| compound | space group | theory | result |
|---|---|---|---|
| monoclinic Sc4Mn2In3C3 | C2/c | r2SCAN | nearest neighbours (Mn–C) 2.09 Å; nearest neighbours (Sc–C) 2.24 Å; nearest neighbours (In–In) 2.98 Å |
| orthorhombic CeEuCuTeSe2 | Cmcm | r2SCAN+rVV10 | nearest neighbours (Cu–Se) 2.45 Å; nearest neighbours (Cu–Te) 2.64 Å; nearest neighbours (Ce–Se) 2.97 Å; nearest neighbours (Eu–Se) 3.09 Å |
| triclinic Mo6O11 | P-1 | r2SCAN+U | nearest neighbours (Mo–O) 1.97 Å |
| monoclinic K3ErBi2Te6 | C2/m | r2SCAN+rVV10 | nearest neighbours (Er–Te) 3.08 Å; nearest neighbours (Bi–Te) 3.14 Å; nearest neighbours (K–Te) 3.48 Å |